## Al4Ba2Ga3Ge (P-4m2), under biaxial strain of +4.5% in the (001) plane, other dimensions fixed
HSE results
calculated band gap: 0.00 eV

## Zr3TaGa2 (P-3m1), on the lattice of Zr3TaSn2
HSE results
calculated band gap: 0.00 eV

## Se4V5 (I4/m), +1.5% axial strain in the [100] direction
r²SCAN results
calculated band gap: 0.00 eV

## Ir3Ru3V2 (R-3m)
r²SCAN+SOC results
calculated band gap: 0.00 eV

## barium zirconium selenide (I4/mcm)
r²SCAN results
calculated band gap: 0.98 eV

## Ti6PdSe2 (P-62m), on the lattice of Zr6PdSe2
SCAN results
calculated band gap: 0.00 eV

## C4N4O4Sn (P21/c)
optB88-vdW results
calculated band gap: 4.14 eV

## LuNaTe2 (P-6m2)
HISS results
calculated band gap: 0.00 eV

## Cu2Se4SnSr (I-42m), under an applied pressure of 4 GPa
TPSSh results
remark: doubtful
calculated band gap: 0.20 eV

## open-framework Si (Si24) (Cmcm), +1.6% uniaxial strain along [001]
HSE results
calculated band gap: 1.07 eV
measured: unstrained Si (Si24, Cmcm): band gap = 1.35 eV (quasi-direct)

## Br3Fe2N3P2 (P1)
GW (G₀W₀@r²SCAN) results
remark: doubtful
calculated band gap: 0.64 eV

## CdCu2S2Se2Si (C2), sheared by +2.25% between the [100] and [010] axes
PBE0 results
calculated band gap: 2.55 eV